DFT results

isotropic Eliashberg theory in PBEsol gives L12 NbRu3 in Pm-3m a superconducting T_c within the isotropic approximation to Eliashberg theory of 6.6 K. Measurements on it find a superconducting temperature of 16 K (cubic, synthesised at 10 GPa, 1350 C).
isotropic Eliashberg theory in PBEsol predicts that MoTc2Si in No. 225 has a superconducting T_c within the isotropic approximation to Eliashberg theory of 2.0 K.
isotropic Eliashberg theory in PBEsol gives LaOs in P63/mmc a superconducting T_c within the isotropic approximation to Eliashberg theory of 0.2 K.
isotropic Eliashberg theory in PBEsol predicts that Th3ScPb3Bi in No. 160 has a superconducting T_c within the isotropic approximation to Eliashberg theory of 0.0 K.
isotropic Eliashberg theory in PBEsol predicts that ScZrPS in No. 123 has a superconducting T_c within the isotropic approximation to Eliashberg theory of 4.3 K.
isotropic Eliashberg theory in PBEsol gives NbCoP2 in No. 194 a superconducting T_c within the isotropic approximation to Eliashberg theory of 0.0 K.
isotropic Eliashberg theory in PBEsol predicts that TlPb6S7 in No. 148 has a superconducting T_c within the isotropic approximation to Eliashberg theory of 3.3 K.
isotropic Eliashberg theory in r2SCAN predicts that CuNb2Se4 in No. 156 has a superconducting T_c within the isotropic approximation to Eliashberg theory of 7.6 K.
isotropic Eliashberg theory in PBEsol predicts that Nb3ReCo2 in No. 42 has a superconducting T_c within the isotropic approximation to Eliashberg theory of 5.9 K.
isotropic Eliashberg theory in PBEsol gives ZrBeZn in P63mc a superconducting T_c within the isotropic approximation to Eliashberg theory of 0.0 K.
isotropic Eliashberg theory in PBEsol gives Ti4Re3Al in No. 229 a superconducting T_c within the isotropic approximation to Eliashberg theory of 2.4 K.
isotropic Eliashberg theory in PBEsol predicts that SrTl2 in P63/mmc has a superconducting T_c within the isotropic approximation to Eliashberg theory of 0.0 K.